Simulation summary

compound, symmetry, case, method, remark, result, observed
(103) Y2Ge5 surface, Pmmn, -, r2SCAN meta-GGA, -, surface formation energy 0.92 J/m2, -
(101) Ra2Ge surface, Pnma, -, r2SCAN meta-GGA, -, surface formation energy 0.50 J/m2, -
zirconium trisulphide, P21/m, -, r2SCAN+rVV10, -, ρ 3.72 g cm⁻³; formation energy with respect to competing phases -93 meV per atom; E_coh 5.22 eV atom⁻¹, "density 3.66 g/cm³ (monoclinic, 298 K)"
Mo5CaO8, P21/c, -, "G₀W₀@r2SCAN, before the exciton", -, "calculated QP gap E_g (G₀W₀, no e–h interaction) 0.61 eV", -
(010) layered perovskite Ti2Ca3O7 surface, -, -, r2SCAN meta-GGA, perhaps lowered by a distortion, surface formation energy 0.96 J/m2, -
ZnCdMg14O16, P4/mmm, -, phonons at Γ and the response to a field (r2SCAN), -, static relative permittivity supplied to AMSET 11.7; polar phonon effective energy ħω_eff 81 meV, -
Ti4C3S, P63/mmc, -, r2SCAN+rVV10, -, cell volume per atom 11.2 Å3/atom, -
MoAg6Cl12, R-3, -, r2SCAN meta-GGA, -, calculated E_g 0.00 eV, -
LiTiHAs2O8, Pc, temperature: 300, "Boltzmann equation in PET-MAD, on a structure that the potential relaxed and DFT didn't", -, "κ_C/(κ_P + κ_C) at 300 K (phonon BTE, ML potential) 37.00 %; MLIP-BTE ratio of four-phonon to total scattering for heat-conducting modes at T = 300 K 13.0 %; mean free path above which phonons carry half of the heat at 300 K (Boltzmann transport, machine-learned potential) 8.6 nm; κ_ph(300 K) along a from Boltzmann transport with a machine-learned force field 2.18 W m-1 K-1; lattice thermal conductivity along the b axis at 300 K from the Boltzmann transport equation with a machine-learning potential 1.83 W m-1 K-1; phonon thermal conductivity along the c axis at 300 K from the BTE with an ML potential 1.88 W m-1 K-1", -
TmTb3, I4/mmm, -, r2SCAN meta-GGA, 4f moments left out, net spin moment 0.00 μB per atom, -
InGe3C3N, Pm, -, r2SCAN meta-GGA, -, ρ 6.23 g cm⁻³; formation energy with respect to competing phases 348 meV per atom; E_coh 4.89 eV atom⁻¹, -
FeMg3O4, C2/m, temperature: 300, Boltzmann equation in the hybrid HSE06, without scattering by spins, "orientationally averaged κ_ph at T = 300 K from the BTE with HSE06 force constants 18.18 W m-1 K-1; smallest eigenvalue of the HSE06 κ_l tensor at 300 K 15.58 W m-1 K-1; κ_ph anisotropy ratio (max/min, 300 K, HSE06-BTE) 1.36", -
Ga7Au4Sc3, C2/m, -, r2SCAN meta-GGA, -, cell volume per atom 17.8 Å3/atom, -
Cr3Mg2DyS8, R-3m, -, r2SCAN meta-GGA, -, ΔH_f -1.43 eV atom⁻¹, -
BaZnPF, P4/nmm, -, DD-RSH-CAM with spin-orbit coupling, -, calculated E_g 1.69 eV, -
CuBC4N4, P-43m, -, r2SCAN meta-GGA, -, ρ 1.90 g cm⁻³; formation energy with respect to competing phases 493 meV per atom; E_coh 5.75 eV atom⁻¹, "density 1.94 g/cm³ (experimental density, not X-ray)"
(103) Mn2ErSi2 surface, I4/mmm, -, r2SCAN meta-GGA, -, surface formation energy 1.61 J/m2, -
Lu3Pt4, R-3, -, anisotropic Eliashberg theory in r2SCAN, -, anisotropic Eliashberg T_c (r2SCAN) 0.0 K, -
Cu6ErO8Cl, Fm-3m, -, r2SCAN+U, 4f moments left out, net spin moment 0.25 μB per atom, -
CoNb2O6, Pbcn, -, r2SCAN+U, the magnetic order is undecided, largest site-resolved magnetic moment 2.61 Bohr magnetons; saturation magnetization 0.34 T; energy change from FM to the most stable non-FM ordering 0.0 meV per magnetic atom, -
Rh2Mo, Pnma, -, r2SCAN meta-GGA, -, cell volume per atom 14.2 Å3/atom, -
Sc3TaZn3, R3m, -, "Meep, on r2SCAN", -, WGP extinction ratio at 365 nm 23.6 dB; wire-grid transmittance T at λ = 365 nm 65 %, -
LaGe, Cmcm, temperature: 300, Boltzmann equation in r2SCAN, -, "average frequency-normalised phonon linewidth at 300 K (Boltzmann transport, r2SCAN) 1.14 %; Wigner coherence term as a fraction of the total lattice thermal conductivity at 300 K (r2SCAN, Boltzmann transport) 0.89 %", -
Ru7Ta, P-6m2, -, r2SCAN meta-GGA, -, bulk elastic modulus 313 GPa, -
strontium lutetium oxide, Pnma, -, r2SCAN meta-GGA, -, low-frequency dielectric constant 17.5, -
AlCo2Si2, P-3m1, -, r2SCAN meta-GGA, -, ΔH_f -0.45 eV atom⁻¹, -
(010) GaMgAgTe3 surface, Cc, -, r2SCAN meta-GGA, -, E_vac − E_VBM 5.40 eV, -
TlAs, P63mc, -, r2SCAN meta-GGA, -, shear modulus G 21 GPa; Young's modulus E 55 GPa, -
Ti5NbC3, C2/m, "wavelength: 633, thickness: 10", r2SCAN meta-GGA, -, "minimum principal-axis plasma energy ħω_p,min 1.76 eV; E_p,mid/E_p,max of the three principal plasma energies 0.96; R at 633 nm 57 %; Q_LSP (−ε′/ε″) at 633 nm 0.14; CIELAB lightness 77; a* 0.00", -
digallium pentatelluride, C2/m, -, HSE06+D3, -, cell volume per atom 29.6 Å3/atom, -
(210) WHfSi surface, Pnma, -, r2SCAN+rVV10, -, surface formation energy 2.64 J/m2, -
Co4MnS8, F-43m, -, HSE06 hybrid DFT, -, calculated E_g 0.00 eV, -